DFT results

Q: What does vdW-DF-C09 give for Ru₂Pt (space group I4/mmm, No. 139)?
A: The E_form is -0.01 eV per atom.

Task: estimate the DFT (r2SCAN) result for Mg₄Hg₂Se₂TeS₃ (space group C2, No. 5).
Answer: E_form -1.03 eV per atom

Q: What does DFT-PBEsol give for MgIn2O4 (space group Cmcm)?
A: The E_form is -1.84 eV per atom.

Q: What does BLYP give for ordered Mg₀.₅Cd₀.₅Te (space group Pmn2₁, No. 31)?
A: The E_form is -0.81 eV per atom.

Task: estimate the DFT-PBEsol result for Hf₂IrCu (space group Fm-3m, No. 225).
Answer: E_form -0.54 eV per atom

Task: estimate the DFT (LDA) result for InAu2Bi (space group Pm) (remark: doubtful: it includes the strain energy of another functional's geometry).
Answer: E_form -0.12 eV per atom

Q: What does DFT-PBEsol give for Ga₇P₄Sb₃ (space group R3m, No. 160)?
A: The E_form is -0.21 eV per atom.

Q: What does hybrid DFT (HSE06) give for RbAlIn2Cl6 (space group R3)?
A: The E_form is -1.42 eV per atom.

Task: estimate the DFT-PBEsol result for GaGe (space group P4/nmm).
Answer: E_form 0.15 eV per atom

Task: estimate the hybrid DFT (HSE06) result for Ba2ZnCd3Al2Si2 (space group C2).
Answer: E_form -0.28 eV per atom

Task: estimate the DFT (LDA) result for La₄N₃ (space group I4/mmm, No. 139).
Answer: E_form -1.36 eV per atom

Task: estimate the r²SCAN+D3(BJ)-ATM result for Na2Li2ZrO4 (space group C2/m) (remark: doubtful: it includes the strain energy of another functional's geometry).
Answer: E_form -2.54 eV per atom

Task: estimate the optB86b-vdW result for LuScSe₂ (space group R3m, No. 160).
Answer: E_form -1.66 eV per atom

Task: estimate the DFT (LDA) result for Ta₃Nb₂CN₄ (space group P-6m2, No. 187) (remark: doubtful: it includes the strain energy of another functional's geometry).
Answer: E_form -1.31 eV per atom

Experiment gives Fe2Si (phase not stated) a formation enthalpy of -77.9 kJ/mol.
Q: What does AM05 give for Fe₂Si (space group P-3m1, No. 164)?
A: The E_form is -0.51 eV per atom.

Task: estimate the SevenNet-l3i5 (machine-learned potential) result for AuCoS₂ (space group R-3m, No. 166).
Answer: E_form -0.36 eV per atom

Task: estimate the DFT-PBEsol result for ZrTiMoN3 (space group Imm2).
Answer: E_form -1.38 eV per atom

Task: estimate the PET-OMat-S (machine-learned potential) result for K₂YBiSeS₃ (space group Pm, No. 6).
Answer: E_form -1.33 eV per atom

Q: What does PET-OMAD-S (machine-learned potential) give for Sc₃AlB₈ (space group P6/mmm, No. 191)?
A: The E_form is -0.71 eV per atom.

Task: estimate the RPA@r²SCAN result for SnPb₂S₂I₂ (space group C2/m, No. 12).
Answer: E_form -0.69 eV per atom

Task: estimate the TM result for HfAuZn2 (space group F-43m).
Answer: E_form -0.27 eV per atom

When ZnSe (F-43m) is measured, the formation enthalpy is -159.1 kJ/mol (298 K).
Task: estimate the MACE-MPA-0 (machine-learned potential) result for ZnSe (space group I4/m, No. 87).
Answer: E_form -0.61 eV per atom

Q: What does DFT-PBEsol give for Pb₃Cd₂S₂Se₃ (space group R3m, No. 160)?
A: The E_form is -0.52 eV per atom.

Task: estimate the DFT (r2SCAN) result for ordered In₀.₂Al₀.₈Sb (space group I-4, No. 82).
Answer: E_form -0.26 eV per atom

Task: estimate the PET-MAD-S 1.6 (machine-learned potential) result for Na₂LiRhH₆ (space group P-3m1, No. 164).
Answer: E_form -0.41 eV per atom

Q: What does DFT (r2SCAN) give for Th₂NPO (space group P3m1, No. 156)?
A: The E_form is -2.58 eV per atom.

Task: estimate the hybrid DFT (HSE06) result for La₄Ga₃Si₅ (space group Cm, No. 8).
Answer: E_form -0.77 eV per atom

Q: What does hybrid DFT (HSE06) give for Cs₃SbTe₃ (space group R3m, No. 160)?
A: The E_form is -0.89 eV per atom.

Task: estimate the DFT-PBEsol result for TaIn₃ (space group I4/mmm, No. 139).
Answer: E_form 0.19 eV per atom

Task: estimate the DFT-PBEsol result for In₃GaAlN₅ (space group Cm, No. 8).
Answer: E_form -0.36 eV per atom

Q: What does hybrid DFT (HSE06) give for KLaZr₂O₆ (space group P4/mmm, No. 123)?
A: The E_form is -3.38 eV per atom.

Q: What does MS1 give for MgLaYAl (space group F-43m, No. 216)?
A: The E_form is -0.30 eV per atom.